Within r2SCAN meta-GGA, an O atom (bonded to 1 In, 1 Ga and 1 Zn at 1.83 to 2.05 Å) (the higher in coupling of 2 such) in low-density amorphous InGaZnO₄ (5.24 g/cm³) (defect-free, quenched sample 7) (remark: such values missed their lab check; a learned potential made the glass) is found to have a ¹⁷O C_Q of 4.79 MHz and an electric field gradient asymmetry parameter of 0.62.